Computed values

When the reaction Ta((CH3)3CN)(N(CH3)2)* → Ta((CH3)3CN)* + N(CH3)2* on N-terminated ε-TaN(10-11) is calculated with rev-vdW-DF2 (remark: this method puts whole depositions too far uphill), the reaction energy (each species adsorbed separately) is 0.38 eV.
We ran optB88-vdW//rev-vdW-DF2 on the elementary step MoO2Cl* → MoO2* + Cl* on Si-terminated MoSi2(10-11) (hexagonal phase) (remark: this method puts whole depositions too far uphill) and found that its reaction energy (each species adsorbed separately) is -0.13 eV.
We ran rev-vdW-DF2//r²SCAN+rVV10 on the reaction [C5H9O2]* + Ru(tmm)(CO)3 → [C5H9O2]Ru(tmm)(CO)2* + CO (Ru(tmm)(CO)3 = tricarbonyl(trimethylenemethane)ruthenium) at a full inhibitor layer of pivalic acid (bound by tBuCOOH + OH* → C5H9O2* + H2O; 2.8 per nm²) on amorphous SiO2 with 4.1×10¹⁴ OH/cm² (supercell area of 1.45 nm²) (remark: not checked against measurements; one patch of a glass that a learned potential made; the slab has a lower form) and found that its reaction energy (from the separated reactants to the adsorbed products) is 1.21 eV and its reaction energy (from the separated reactants to the separated products) is 1.32 eV.
When the reaction Co(CH2CHCH2)(CO)* → Co(CO)* + CH2CHCH2* on Si-terminated CoSi2(111) is calculated with r²SCAN+rVV10//rev-vdW-DF2 (remark: this method puts whole depositions too far uphill), the reaction energy (each species adsorbed separately) is -0.47 eV.
We ran optB88-vdW//rev-vdW-DF2 on loss of one I atom from adsorbed TiI3 to the surface, forming TiI2* and I*, on Si-terminated TiSi2 (C54) (111) (remark: this method puts whole depositions too far uphill) and found that its reaction energy (each species adsorbed separately) is 0.04 eV.
We ran RPBE//rev-vdW-DF2 on scission of chemisorbed SiCl2OH into adsorbed SiCl2 and adsorbed OH on CsCl-type RuSi(110) with Ru/Si termination (remark: not checked against measurements) and found that its reaction energy (each species adsorbed separately) is 0.65 eV.
When the reaction CHCHCC(C)O* + O* → CCHCC(C)O* + OH* on Ir(211) is calculated with r²SCAN+rVV10//rev-vdW-DF2 (remark: not checked against measurements), the reaction energy (each species adsorbed separately) is 0.16 eV.
When the reaction O-H* + SiH3Cl → O-SiH3* + HCl on amorphous Al2O3 with 7.2×10¹⁴ OH/cm² (supercell area of 1.11 nm²) is calculated with r²SCAN+rVV10 (remark: not checked against measurements; one patch of a glass that a learned potential made; other bonds change too; the slab has a lower form), the reaction energy (from the separated reactants to the adsorbed products) is -0.69 eV, the reaction energy (from the separated reactants to the separated products) is -0.44 eV and the desorption energy of the gaseous product is 0.24 eV.